| Crystal | Symmetry | Case | Method | Remark | Substitution energy [eV] |
|---|---|---|---|---|---|
| tetragonal CdSiSb2 | I-42d | vanadium replacing silicon, 1 out of 8 | r²SCAN | doubtful | 0.59 |
| tetragonal Ti4O5 | I4/m | silver replacing titanium, 1 out of 16 | GGA-PBEsol | - | 4.96 |
| triclinic RbBr4 | P1 | sodium replacing rubidium (9-fold site), 1 out of 6 | HSE | - | 0.81 |
| BaSrMgTaO6 | F-43m | Zr substituting for Sr, 1 in 4 | MACE-MPA-0 (machine-learned potential) | - | -4.29 |
| trigonal SbTe | P-3m1 | scandium replacing antimony (site 1 of 3), 1 out of 18 | r2SCAN+rVV10 | - | -3.13 |
| rhombohedral Mg3Zn4S2Se5 | R3m | arsenic replacing sulfur (next to 4 Zn), 1 out of 6 | PET-OMat-S (machine-learned potential) | - | 1.82 |
| SrAg2Al5 | Immm | Cd substituting for Ag, 1 in 8 | BEEF-vdW | doubtful: it includes the strain energy of another functional's geometry | 0.61 |
| tetragonal SrZn2Al6 | P4/mmm | lanthanum replacing strontium, 1 out of 4 | GGA-PBEsol | - | -0.59 |